Computed values

## bare buckled-dimer Si(100)-p(2×2) + Br (1.7 nm⁻²), recoil ejection of SiBr from the surface, kick along the outward normal to the group SiBr as a whole, which has 3 Si-Si bonds to the surface and whose Si lies 2.08 Å below the highest atom, 1.18 nm² cell at 0 K, one trajectory after a recoil of 16.93 eV
r2SCAN molecular dynamics results
maximum pull-back force F_max(SiBr): 4.47 eV/Å
SiBr rise at max. force: 1.12 Å
angle between the SiBr velocity and the surface normal at the moment of escape: 4 °
in-plane COM kinetic energy of the outgoing SiBr as it escapes the surface: 0.04 eV
ro-vibrational KE of SiBr upon detachment from the surface: 0.26 eV
kinetic energy of the substrate when the SiBr group clears the surface: 0.40 eV